Calculated properties

the strontium gallium nitride Sr3Ga3N5 (No. 2) was studied in r²SCAN, where its static dielectric constant equals 16.9.
Within r²SCAN with spin–orbit coupling, electrons in BaSrCr2O8 (R-3) (remark: The electrons are so heavy that they may hop rather than move in bands, which the calculation assumes) is found to have a Seebeck coefficient at 300 K (doping 1e+18 per cm³) of -828 μV/K, a Seebeck coefficient at 300 K (doping 1e+19 per cm³) of -630 μV/K, a Seebeck coefficient at 300 K (doping 1e+20 per cm³) of -432 μV/K and a Seebeck coefficient at 300 K (doping 1e+21 per cm³) of -233 μV/K.